Within DFT (r2SCAN), Cd2Hg2SeS3 (C2) is found to have a density of 6.267 g/cm³, a mean distance to the nearest neighbour of 2.563 Å, a lattice constant a of 13.35 Å, a lattice constant b of 5.963 Å, a lattice constant c of 5.960 Å and a β of the conventional cell of 116.5 °.

Within DFT (LDA), Sc2Au2SnGe (P-4m2) is found to have an energy of mixing from ScAuSn and ScAuGe in the F-43m structure of 13.60 meV/atom.

CaH4O2Br2 (C2/m) was studied in DFT (LDA), where its calculated smallest direct gap equals 4.651 eV.

ordered PbS0.8Se0.2 (R3m) was studied in MACE-MPA-0 (machine-learned potential), where its elastic constant C11 equals 48.62 GPa, its elastic constant C12 equals 44.38 GPa, its elastic constant C13 equals 6.00 GPa, its elastic constant C33 equals 19.40 GPa and its elastic constant C44 equals 12.27 GPa.

the Mg-Nb-Cu compound MgNbCu4 (F-43m) (on the lattice of MgZrCu4) was studied in DFT (PBEsol), where its density of states within about 0.2 eV of the Fermi level equals 0.861 states/eV per atom, its Drude plasma energy (mean over directions) equals 3.222 eV and its resistivity times mean free path, ρλ (mean over directions) equals 13.48 10⁻¹⁶ Ω m².

Ta2BP (P63/mmc) was studied in PET-OMAD-S (machine-learned potential), where its formation energy equals -0.9 eV/atom.

Within rev-vdW-DF2, α-oxygen (O) (at 3 GPa) is found to have a volume of 14 Å³/atom.

Within DFT (PBEsol), RbAuH2I4 (I222) is found to have a transverse speed of sound in a polycrystal of 1.016 km/s and an elastic Debye temperature of 105.6 K.